DFT results

With HSE06, we obtain for orthorhombic Sr2MgAu in Amm2 (remark: doubtful: it includes the strain energy of another functional's geometry) a formation energy from the elements of -0.38 eV atom⁻¹. With r2SCAN, we obtain for monoclinic Rh3PtGa2 in P2/m (+3% (001) biaxial strain, out-of-plane dimension fixed) an average nearest-neighbor distance ⟨d_NN⟩ of 2.594 Å, a min. Pt–1NN distance of 2.661 Å and a maximum first-shell Pt–neighbour separation r_max of 2.937 Å. With HSE06, we obtain for cubic NbVW2 in Fm-3m an atomic volume of 15.5 Å^3/atom. With optPBE-vdW, we obtain for Ti2WNbRu4 in P4/mmm a formation energy from the elements of -0.33 eV atom⁻¹. With r2SCAN, we obtain for Pd10MgZn in C2/m a wavenumber of the lowest-lying optical phonon at the Brillouin zone centre (negative if imaginary) of 92.46 cm⁻¹. With r2SCAN, we obtain for trigonal W2VSe4Te2 in P3m1 (remark: doubtful: it includes the strain energy of another functional's geometry) a formation energy from the elements of -0.49 eV atom⁻¹. With PET-OMAD-S (machine-learned potential), we obtain for orthorhombic Li3Ti3Ir3SnSi2 in Imm2 (biaxial ε_∥ = +2.25%, (100) plane) a strain energy per atom of 12.47 meV/atom and a mean in-plane normal stress in the tension-positive convention of 6.196 GPa. Calculations on tetragonal Mg2LaZn4 in I4/mmm with r2SCAN yield an atomic volume of 19.3 Å^3/atom. With HSEsol, we obtain for tetragonal Ti3MoWAl in I4/mmm a DOS within ~0.4 eV of E_F of 0.700 states/eV per atom and a maximum zone-centre phonon frequency ω_max of the modelled cell of 333.3 cm⁻¹. With HSE06, we obtain for Rb2VCl3F in Immm (+1.6% uniaxial strain along [001]) (remark: not the ground state) a wavenumber of the lowest-lying optical phonon at the Brillouin zone centre (negative if imaginary) of 47.69 cm⁻¹. Calculations on LaYGaGe in Amm2 with PBEsol yield a wavenumber of the lowest-lying optical phonon at the Brillouin zone centre (negative if imaginary) of 97.33 cm⁻¹, an electron-phonon coupling strength λ of 0.458 and an electron mean free path λ (300 K) of 3.072 nm. Calculations on monoclinic V4CN in C2/m with PET-OMat-S (machine-learned potential) yield a G_VRH of 108.9 GPa, a modulus of elasticity (Hill average) of 281.3 GPa, a Hill-averaged Poisson ratio of 0.292, a polycrystalline P-wave velocity of 7.913 km s⁻¹, a transverse elastic wave velocity in the polycrystal of 4.290 km s⁻¹ and an elastic Debye temperature θ_D of 645.8 K. With PET-OMat-S (machine-learned potential), we obtain for Al3SbAs2 in I-4m2 an atomic volume of 25.7 Å^3/atom. With mBJ, we obtain for Cd2HgZnSe3S in Pmm2 a computed VBM–CBM gap of 1.42 eV. With r2SCAN, we obtain for Pt2CuAl6 in P-3m1 a resistivity ρ at 300 K of 8.3 μΩ cm. Calculations on rhombohedral ZrV2C2 in R-3m with PBEsol yield a DOS within ~0.2 eV of E_F of 0.434 states/eV per atom. Calculations on monoclinic TiV in P21/m with PET-OMat-S (machine-learned potential) yield a wavenumber of the lowest-lying optical phonon at the Brillouin zone centre (negative if imaginary) of 117.8 cm⁻¹. With vdW-DF-C09, we obtain for trigonal Ga3AlN2P2 in P3m1 (under uniaxial strain of +1.5% in the [11-20] direction) a DOS within ~0.2 eV of E_F of 0.084 states/eV per atom. Calculations on GaVO4 in I41/a with PBEsol yield a computed VBM–CBM gap of 2.21 eV. With PBEsol, we obtain for Ag2TlPO4 in I-42m (on the lattice of Na2TlPO4) a wavenumber of the lowest-lying optical phonon at the Brillouin zone centre (negative if imaginary) of -25.46 cm⁻¹. With HSEsol, we obtain for rhombohedral MgCrCl6 in R-3 a largest single-site spin moment (m_max) of 2.176 μB. Calculations on orthorhombic Y2Na2S2TeSe in Amm2 with HSE06 yield an atomic volume of 25.0 Å^3/atom. Calculations on TiAg2Al3 in Pm (on the lattice of TiCu2Al3) with r2SCAN yield a resistivity ρ at 300 K of 11.9 μΩ cm. With PBEsol, we obtain for CaZnGa2 in Cmcm a B_0 of 58 GPa.